DFT results

Crystal	Case	Theory	Remark	Shortest bond length Si-C [Å]	Longest bond length Si-C [Å]	Bond length Si-O (to the adsorbate) [Å]
bare (11$\bar{2}$0) face of 4H-SiC	surface Si atom (bonded to 3 C, and to O of the adsorbate; level with the adsorbate-free surface's top heavy atom; one of 2 alike) beside reacted acetylacetone (enol) (split into C5H7O2 (on C and Si) and H (on C)), adsorbed at an areal density of 0.93/nm²	r²SCAN+rVV10	other products may be lower	1.82	1.94	1.66